First-principles data

| formula | space group | case | functional | nearest-neighbor distance averaged over all atoms [Å] | separation of the film's two opposite outermost atomic planes [Å] | shortest interatomic contact [Å] |
|---|---|---|---|---|---|---|
| L10 NiFe | P4/mmm | (110) surface, 10.5 Å film | PBEsol | 2.444 | 8.713 | 2.421 |
| In2AsSb | Pmn21 | (100) surface, 4.5 Å film | PBE | 2.682 | 3.107 | 2.625 |